DFT results

crystal  space group  case  theory  remark  theoretical bandgap energy [eV]  observed
LuInP2O8  I-4m2  -  HLE16  -  4.20  -
Rb2SiF2Cl4  C2/m, monoclinic  -  HSE06 hybrid DFT  -  5.89  -
ordered In0.2Al0.8P  Imm2, orthorhombic  +4.5% shear deformation between [100] and [001]  HSE06 hybrid DFT  -  2.00  -
NiAs-type VS  -  -  r2SCAN meta-GGA  -  0.00  -
HgInI  F-43m  -  HSE06 hybrid DFT  -  1.99  -
Ge4SF6  R3, rhombohedral  under 1.5 GPa pressure  N12-SX  -  3.98  -
HfNbN2  Pmma  -  r2SCAN meta-GGA  -  0.00  -
TiPtS2Se2  P3m1  -3% uniaxial strain along [1-100]  PBEsol+DMFT  -  0.00  -
AlSn2GeC3N  Pm, monoclinic  -  HSE06 hybrid DFT  -  2.50  -
Mn3Pd2PtNi6  C2/m, monoclinic  -  HSE03  doubtful: the cell isn't fully relaxed  0.00  -
PdPtAgS3  C2/m, monoclinic  -  TPSSh  -  0.90  -
ZnGeP2  P-4m2, tetragonal  +2% (001) biaxial strain  HSE06 hybrid DFT  -  0.87  unstrained ZnGeP2 (I-42d): band gap 2.2 eV